Calculated properties

formula & symmetry & case & functional & result \\
\hline
MgFePdPt intermetallic & Pmmm, No. 47 & - & GGA-PBEsol & electronic DOS in a window of about ±0.4 eV centered on the Fermi energy 0.673 states/eV per atom; spin polarization P close to the Fermi level -60.70 %; largest atomic spin magnetic moment 3.078 μB \\
K4Cd4As2BiSb & I4mm & -3.6% biaxial strain in the (110) plane & r²SCAN & mean atomic volume 28.7 Å³ per atom \\
AlGa4NP4 & R3m & - & GFN1-xTB (tight binding) & mean atomic volume 20.5 Å³ per atom \\
CoPt$_{2}$Pd$_{2}$ intermetallic & I4/mmm, No. 139 & - & r²SCAN & mean atomic volume 14.4 Å³ per atom \\